compound  symmetry  case  functional  result
Hf2Ti4In2C  I4/mmm  (101) surface, 4.9 Å film  r2SCAN+SOC  near-Fermi-level density of states (DOS, window half-width ≈ 0.2 eV) 1.281 states/eV per atom
Ga2PtBa  R-3m, #166  (11-20) face, 8.6 Å slab  SevenNet-l3i5 (machine-learned potential)  specific surface energy 0.68 J/m2
Sn2Al3CoY3  P-62m, #189  -  DFT-PBEsol  average volume per atom 20.8 Å^3/atom
AgMg2Ca3  C2/m, #12  neutral interstitial H atom, 36-site supercell  DFT-r2SCAN  near-Fermi-level density of states (DOS, window half-width ≈ 0.4 eV) 0.696 states/eV per atom